r2SCAN molecular dynamics gives one impact of a neutral 4 eV Xe atom on adsorbate-free Pt(111) (incident at 45° from the normal, on a line that passes 1.53 Å from Pt at the top and 1.54 Å from Pt at the top, slab at 0 K, depths below the host's highest atom, negative above it) (remark: one trajectory, not a mean) a distance from the projectile to its nearest atom (at 1.3 fs) of 4.47 Å, a distance from the projectile to its nearest atom (at 27.2 fs) of 4.07 Å, a distance from the projectile to its nearest atom (at 53.7 fs) of 3.72 Å, a distance from the projectile to its nearest atom (at 80.2 fs) of 3.37 Å, a distance from the projectile to its nearest atom (at 107.2 fs) of 2.81 Å and a distance from the projectile to its nearest atom (at 136.3 fs) of 2.38 Å.